{"compound": "Co1 Cu1 Sc2 Sn2", "space_group": "P3m1", "method": "r²SCAN", "ρ_calc [g/cm^3]": 6.60, "formation energy ΔE_cp relative to the most competing phases [meV/atom]": 41, "cohesion energy [eV per atom]": 4.37, "N(E_F) [per eV per atom]": 0.46}
{"compound": "Al4 O7 Si1", "space_group": "Pmn2₁", "method": "Boltzmann equation in the hybrid HSE06", "κ_C/(κ_P + κ_C) at 300 K (phonon BTE, HSE06) [%]": 5.87, "ratio of largest to smallest principal lattice thermal conductivity at 300 K from the phonon Boltzmann equation at the HSE06 level": 1.52, "smallest eigenvalue of the HSE06 κ_l tensor at 300 K [W/mK]": 6.36, "HSE06 mean relative line width of the phonon modes at 300 K from the Peierls-Boltzmann equation [%]": 1.22, "average lattice thermal conductivity at 300 K from the Boltzmann transport equation (HSE06) [W/mK]": 7.81}